Calculated properties

HSE predicts that Sc2MnAuC (P4/mmm) (remark: not the ground state) has a bulk modulus of 114 GPa.